We ran r2SCAN with HSE06's shift on glassy SiBOx (Si:B = 95:5) (remark: a learned potential made the glass) and found that its computed Tauc gap is 8.22 eV and its refractive index at 633 nm is 1.462. When glassy Si₀.₆₃Y₀.₃₇Ox is calculated with r2SCAN+rVV10 (remark: a learned potential made the glass), the density is 3.448 g/cm³, the Young's modulus is 77.9 GPa, the mean coordination of the cations is 4.91, the mean bond length is 1.962 Å and the formation energy is -3.29 eV/atom. When amorphous Si53Y25Al22 oxide is calculated with r2SCAN+rVV10 (remark: a learned potential made the glass), the density is 3.316 g/cm³, the Young's modulus is 88.9 GPa, the mean coordination of the cations is 4.74, the mean bond length is 1.903 Å and the formation energy is -3.24 eV/atom. We ran r2SCAN+rVV10 on glassy Si₀.₅₆Al₀.₄₄Ox (remark: a learned potential made the glass) and found that its density is 2.533 g/cm³, its Young's modulus is 86.5 GPa, its mean coordination of the cations is 4.12, its mean bond length is 1.696 Å and its formation energy is -3.02 eV/atom. We ran r2SCAN with HSE06's shift on glassy Ta₀.₅₂Bi₀.₃Te₀.₁₈Ox (remark: a learned potential made the glass) and found that its computed Tauc gap is 4.06 eV and its refractive index at 633 nm is 2.161. When glassy As–Te–Se (16 at.% As, 32 at.% Te and 52 at.% Se) is calculated with r2SCAN+rVV10 (remark: a learned potential made the glass), the density is 4.926 g/cm³, the Young's modulus is 16.1 GPa, the mean coordination is 2.27, the mean bond length is 2.545 Å and the formation energy is 0.0523 eV/atom. When glassy Pb₀.₅Bi₀.₄₃Nb₀.₀₇Ox is calculated with r2SCAN with HSE06's shift (remark: a learned potential made the glass), the computed Tauc gap is 2.90 eV and the refractive index at 633 nm is 2.376. When amorphous Sb35Sn15Se50 is calculated with r2SCAN with HSE06's shift (remark: a learned potential made the glass; this method failed a lab check: Tauc gap, between like materials), the computed Tauc gap is 0.803 eV. We ran r2SCAN with HSE06's shift on glassy Si–As–Se–S (8 at.% Si, 27 at.% As, 17 at.% Se and 48 at.% S) (remark: a learned potential made the glass) and found that its refractive index at 1550 nm is 2.314. When amorphous As12Te88 is calculated with r2SCAN with HSE06's shift (remark: a learned potential made the glass), the refractive index at 1550 nm is 4.944. When glassy As–Te–Se (42 at.% As, 47.6 at.% Te and 10.4 at.% Se) is calculated with r2SCAN+D3 (remark: a learned potential made the glass), the formation energy is 0.0878 eV/atom. We ran r2SCAN with HSE06's shift on amorphous La80Ti20 oxide (remark: a learned potential made the glass) and found that its computed Tauc gap is 4.62 eV and its refractive index at 633 nm is 2.099. We ran r²SCAN on glassy Si–Se–S (5 at.% Si, 62 at.% Se and 33 at.% S) (remark: a learned potential made the glass) and found that its static dielectric constant is 6.13. We ran r²SCAN on glassy Al-Si-Y-O-N (cation ratio Al:Si:Y = 40:40:20, N/(N+O) = 0.5) (remark: a learned potential made the glass) and found that its static dielectric constant is 10.9. When glassy Zr₀.₅₁Ti₀.₃₂Ba₀.₁₇Ox is calculated with r2SCAN with HSE06's shift (remark: a learned potential made the glass), the computed Tauc gap is 4.56 eV and the refractive index at 633 nm is 2.127. We ran r2SCAN+rVV10 on amorphous Ge50S50 (remark: a learned potential made the glass) and found that its density is 3.679 g/cm³, its Young's modulus is 35.2 GPa, its mean coordination is 2.96, its mean bond length is 2.372 Å and its formation energy is -0.165 eV/atom. We ran r2SCAN with HSE06's shift on amorphous In20Si14Se66 (remark: a learned potential made the glass) and found that its refractive index at 1550 nm is 2.478. We ran r²SCAN on glassy Si₀.₇₄Ca₀.₁₄Mg₀.₀₇Al₀.₀₅Ox (remark: a learned potential made the glass) and found that its static dielectric constant is 5.74. We ran r²SCAN on glassy Al₀.₆₇Si₀.₃₃Ox (remark: a learned potential made the glass) and found that its static dielectric constant is 7.02. When amorphous Ge48Se47Te5 is calculated with r2SCAN+rVV10 (remark: a learned potential made the glass), the density is 4.801 g/cm³, the Young's modulus is 28.4 GPa, the mean coordination is 2.96, the mean bond length is 2.499 Å and the formation energy is -0.113 eV/atom. We ran r2SCAN with HSE06's shift on glassy Ge–Sb–Se (12 at.% Ge, 28 at.% Sb and 60 at.% Se) (remark: a learned potential made the glass) and found that its refractive index at 1550 nm is 3.101. We ran r2SCAN+D3 on amorphous As27Ge18Si10Te36.9Se8.1 (remark: a learned potential made the glass) and found that its formation energy is 0.0244 eV/atom. When glassy Hf-O-N (N/(N+O) = 0.3) is calculated with r2SCAN with HSE06's shift (remark: a learned potential made the glass), the computed Tauc gap is 3.67 eV and the refractive index at 633 nm is 2.322. We ran r²SCAN on glassy Si-Mg-O-N (cation ratio Si:Mg = 65:35, N/(N+O) = 0.5) (remark: a learned potential made the glass) and found that its static dielectric constant is 8.85.